Compound & Space group & Method & Result \\
\hline
AuBa$_2$Ga$_4$Pd$_3$ & P$\bar{4}$m2 & r2SCAN meta-GGA & ω$_p$ 4.18 eV; Fermi velocity v$_F$ (rms) 5.24 ×10⁵ m/s; ρ$_{0λ}$ product 15.5 ×10⁻¹⁶ Ω m²; lowest free-carrier plasma energy 2.91 eV; maximum plasma frequency 4.69 eV; product of resistivity and electron mean free path along the most favourable axis 12.1 ×10⁻¹⁶ Ω m² \\
AgAu$_2$Mg$_2$Sc$_2$Zn & P$\bar{4}$m2 & r2SCAN meta-GGA & ω$_p$ 5.03 eV; Fermi velocity v$_F$ (rms) 5.73 ×10⁵ m/s; ρ$_{0λ}$ product 11.9 ×10⁻¹⁶ Ω m²; lowest free-carrier plasma energy 4.94 eV; maximum plasma frequency 5.07 eV; product of resistivity and electron mean free path along the most favourable axis 11.6 ×10⁻¹⁶ Ω m² \\
B$_2$CoMn & Amm2 & r2SCAN meta-GGA & ω$_p$ 4.77 eV; Fermi velocity v$_F$ (rms) 4.27 ×10⁵ m/s; ρ$_{0λ}$ product 10.2 ×10⁻¹⁶ Ω m²; lowest free-carrier plasma energy 4.13 eV; maximum plasma frequency 5.46 eV; product of resistivity and electron mean free path along the most favourable axis 7.18 ×10⁻¹⁶ Ω m² \\
Cu$_2$GaS$_2$Se & Cc & r2SCAN meta-GGA & ω$_p$ 2.72 eV; Fermi velocity v$_F$ (rms) 3.37 ×10⁵ m/s; ρ$_{0λ}$ product 24.1 ×10⁻¹⁶ Ω m²; lowest free-carrier plasma energy 2.39 eV; maximum plasma frequency 3.13 eV; product of resistivity and electron mean free path along the most favourable axis 18.3 ×10⁻¹⁶ Ω m² \\
Sr2Pt3Zn4In & P-4m2 & r2SCAN meta-GGA & ω$_p$ 4.54 eV; Fermi velocity v$_F$ (rms) 6.58 ×10⁵ m/s; ρ$_{0λ}$ product 16.6 ×10⁻¹⁶ Ω m²; lowest free-carrier plasma energy 3.37 eV; maximum plasma frequency 5.02 eV; product of resistivity and electron mean free path along the most favourable axis 13.5 ×10⁻¹⁶ Ω m² \\
LaTiNbGe2 & I-4m2 & r2SCAN meta-GGA & ω$_p$ 1.90 eV; Fermi velocity v$_F$ (rms) 2.19 ×10⁵ m/s; ρ$_{0λ}$ product 32.4 ×10⁻¹⁶ Ω m²; lowest free-carrier plasma energy 1.78 eV; maximum plasma frequency 1.96 eV; product of resistivity and electron mean free path along the most favourable axis 30.7 ×10⁻¹⁶ Ω m² \\
Co$_2$Ga$_3$La & Cmcm & r2SCAN meta-GGA & ω$_p$ 1.63 eV; Fermi velocity v$_F$ (rms) 2.38 ×10⁵ m/s; ρ$_{0λ}$ product 47.9 ×10⁻¹⁶ Ω m²; lowest free-carrier plasma energy 1.55 eV; maximum plasma frequency 1.73 eV; product of resistivity and electron mean free path along the most favourable axis 42.8 ×10⁻¹⁶ Ω m² \\
Al$_2$CPtTi$_3$ & Fd$\bar{3}$m & r2SCAN meta-GGA & ω$_p$ 1.90 eV; Fermi velocity v$_F$ (rms) 1.44 ×10⁵ m/s; ρ$_{0λ}$ product 22.4 ×10⁻¹⁶ Ω m² \\
Ni$_5$Ti$_7$Zr & Imm2 & r2SCAN meta-GGA & ω$_p$ 1.90 eV; Fermi velocity v$_F$ (rms) 1.32 ×10⁵ m/s; ρ$_{0λ}$ product 19.3 ×10⁻¹⁶ Ω m²; lowest free-carrier plasma energy 1.76 eV; maximum plasma frequency 2.04 eV; product of resistivity and electron mean free path along the most favourable axis 16.5 ×10⁻¹⁶ Ω m² \\
B$_2$Ru$_2$Y & I4/mmm & r2SCAN meta-GGA & ω$_p$ 4.12 eV; Fermi velocity v$_F$ (rms) 5.09 ×10⁵ m/s; ρ$_{0λ}$ product 15.0 ×10⁻¹⁶ Ω m²; lowest free-carrier plasma energy 2.94 eV; maximum plasma frequency 4.60 eV; product of resistivity and electron mean free path along the most favourable axis 12.1 ×10⁻¹⁶ Ω m² \\
NbSSe & P$\bar{3}$m1 & r2SCAN+rVV10 & ω$_p$ 1.63 eV; Fermi velocity v$_F$ (rms) 2.36 ×10⁵ m/s; ρ$_{0λ}$ product 52.0 ×10⁻¹⁶ Ω m²; lowest free-carrier plasma energy 1.19 eV; maximum plasma frequency 1.81 eV; product of resistivity and electron mean free path along the most favourable axis 42.5 ×10⁻¹⁶ Ω m² \\
Fe$_7$Ni$_5$P$_4$ & P1 & r2SCAN meta-GGA & ω$_p$ 2.25 eV; Fermi velocity v$_F$ (rms) 2.01 ×10⁵ m/s; ρ$_{0λ}$ product 24.7 ×10⁻¹⁶ Ω m²; lowest free-carrier plasma energy 1.86 eV; maximum plasma frequency 2.76 eV; product of resistivity and electron mean free path along the most favourable axis 18.4 ×10⁻¹⁶ Ω m² \\